Q: What does r2SCAN+rVV10 give for the reaction Ru(dmbd)(CO)2* + H2 → Ru(dmbd)(CO)(H2)* + CO (with the co-reactant's H-H bond parted) on amorphous Si3N4 with 4.3 NH2 and 4.3 NH per nm², carrying the product of Ru(dmbd)(CO)3 → Ru(dmbd)(CO)2* + CO (cell footprint 1.16 nm²) (remark: one patch of a glass that a learned potential made; the slab has a lower form)?
A: The dTS(Ru–H) of the bond formed in the reaction is 2.36 Å, the dTS(Ru–C) of the bond cleaved in the reaction is 2.73 Å and the lower bound on the imaginary frequency of the transition state is 254 cm-1.